- rock-salt InAs (Fm-3m), Au substituting for In, 1 in 27: HSE06 (remark: doubtful: it includes the strain energy of another functional's geometry) substitution energy 0.86 eV
- V3B2 (P4/mbm), Er substituting for V (12-fold site), 1 in 18: PBEsol a-axis lattice constant 5.744 Å, unit cell dimension c 3.004 Å, average nearest-neighbor distance at the 12-coordinate dopant site 2.570 Å, lattice volume change on a per-atom basis 3.077 %
- Cs3ClBr2(10-10) (#164), 8.7 Å thin film: PBEsol IP 4.95 eV
- Ti4C2PSe (P-6m2): r2SCAN density of states within about 0.4 eV of the Fermi energy 0.409 states/eV per atom
- Fe5Ga (Cmmm): PBEsol+DMFT largest persistent d-electron local moment in the paramagnet 2.233 Bohr magnetons, maximum instantaneous local moment of a d shell 2.567 Bohr magnetons
- Mn2Fe2Co3 (Imm2), (100) surface, 3.6 Å film: r2SCAN (remark: doubtful: it includes the strain energy of another functional's geometry) surface energy per unit area 1.85 J/m2
- pyrite-type PbO2, silver-for-lead substitution (Ag_{Pb}), on 1 of 8 sublattice sites: HSE06 (remark: doubtful: it includes the strain energy of another functional's geometry) substitution energy 5.20 eV
- CaAu2Al (P63/mmc), Hf substituting for Ca, 1 in 8: mBEEF substitution energy 1.06 eV
- Sc6Cu5Zn (#65), hafnium-for-scandium substitution (Hf_{Sc}) (next to 7 Cu, 6 Sc and 1 Zn), on 1 of 18 sublattice sites: r2SCAN+SOC density of states within about 0.4 eV of the Fermi energy 0.723 states/eV per atom
- Y4As3Te (#47), neutral yttrium vacancy (V_{Y}) (site 2 of 3), 32-atom supercell, referenced to the pure elements: HSE06 (remark: doubtful: it includes the strain energy of another functional's geometry) defect formation enthalpy ΔHf 3.70 eV
- BaAu2Sn(11-20) (#166), 11.9 Å thin film: rMS-RPBEl workfunction 3.57 eV
- W2CoPt(100) (#139), 3.8 Å thin film: EV93 theoretical bandgap energy 0.00 eV
- Y3MnAl3Ge2 (#189), neutral aluminum vacancy (V_{Al}), 27-atom host supercell: HSE06 (remark: not the ground state) density of states within about 0.4 eV of the Fermi energy 0.331 states/eV per atom, electron spin polarization in an energy window around EF -6.91 %, total spin magnetic moment of the cell 9.485 Bohr magnetons, largest local magnetic moment (spin contribution) 3.948 Bohr magnetons
- YSc2Al6(10-10) (#191), 20.1 Å thin film: HSE12s theoretical bandgap energy 0.00 eV
- Ni2Ge (#194), bismuth-for-germanium substitution (Bi_{Ge}), on 1 of 12 sublattice sites: LDA density of states within about 0.4 eV of the Fermi energy 0.592 states/eV per atom
- Ag2SnBiTe4 (#10), neutral silver antisite on the tin site (Ag_{Sn}), 32-atom supercell, referenced to the pure elements: PET-MAD-S 1.6 (machine-learned potential) defect formation enthalpy ΔHf 0.78 eV